Simulation summary

Formula; Theory; Remark; Result
vanadium(100)/BaZrN2(001) interface; r2SCAN+rVV10; this method failed a lab check: work of separation; work of separation 1.75 J/m²
P4/mmm CoPt(100) on F-43m AlP(110); r2SCAN+rVV10; this method failed a lab check: work of separation; work of separation 2.83 J/m²
praseodymium dihydride (110)/antimony selenide (101) interface; r2SCAN+rVV10; this method failed a lab check: work of separation; work of separation 1.76 J/m²
titanium disilicide (010) (Cmcm)/tin selenide (111) (Cmcm) interface; r2SCAN+rVV10; this method failed a lab check: work of separation; work of separation 1.59 J/m²
titanium nitride (001)/Ti-ended titanium tin carbide (0001) interface; r2SCAN+rVV10; -; "work of separation 2.99 J/m²; spacing 2.12 Å"
magnesium fluoride (100)/c-BN(110) interface; r2SCAN+rVV10; -; "work of separation 0.711 J/m²; shortest distance across 1.51 Å; interface dipole -2.09 eV"
P-4m2 Si3Ge(112) [diamond structure (110)] on Fd-3m La2Hf2O7(110); r2SCAN+rVV10; -; "work of separation 1.20 J/m²; shortest distance across 1.69 Å; interface dipole 2.03 eV"
cubic cadmium sulfide (110)/Bi2OS2(001) interface; r2SCAN+rVV10; -; "work of separation 0.507 J/m²; shortest distance across 2.73 Å; interface dipole 0.714 eV"
hexagonal cadmium sulfide (10-10)/RbPrSe2(10-14) interface; r2SCAN+rVV10; -; "work of separation 0.523 J/m²; shortest distance across 2.66 Å; interface dipole 1.19 eV"
barium magnesium tungstate (110)/tin telluride (110) interface; r2SCAN+rVV10; -; "work of separation 0.523 J/m²; shortest distance across 2.23 Å; interface dipole -0.895 eV"
lanthanum disilicate (011)/rhombohedral barium titanate (11-20) interface; r2SCAN+rVV10; -; "work of separation 1.12 J/m²; shortest distance across 2.12 Å; interface dipole -0.726 eV"
platinum tetrafluoride (100)/ferric oxide (01-12) interface; r2SCAN+rVV10; -; "work of separation 1.05 J/m²; shortest distance across 2.00 Å; interface dipole 4.20 eV"
Pm-3m CoGa(110) on Fm-3m CaS(100); r2SCAN+rVV10; this method failed a lab check: work of separation; work of separation 0.747 J/m²
Co2MnSi(111)/hexagonal niobium nitride (10-10) interface, lattice match 2; r2SCAN+rVV10; -; "work of separation 3.18 J/m²; shortest distance across 1.80 Å; contact potential -1.46 eV"
RbSmSe2(11-20)/rhombohedral indium monoselenide (0001) interface; r2SCAN+rVV10; -; "work of separation 0.275 J/m²; shortest distance across 3.28 Å; interface dipole -0.392 eV"
hafnium oxide (010) (Pbca)/Ag2BaSnSe4(001) interface; r2SCAN+rVV10; -; "work of separation 1.17 J/m²; shortest distance across 2.23 Å; interface dipole -0.395 eV"